AlCHf2 [R-3m, #166]
functional: GGA-PBEsol
remark: without LO-TO splitting
highest phonon wavenumber at q = 0 (without LO–TO splitting): 612 1/cm